Computed values

tetragonal AlAu (P4/nmm)
functional: r2SCAN+D3(BJ)
electronic DOS in a window of about ±0.4 eV centered on the Fermi energy: 0.262 states/eV per atom

MgZnO2 (P4/nmm), -2% biaxial strain in the (001) plane
functional: PET-OMat-S (machine-learned potential)
average volume per atom: 10 Å³/atom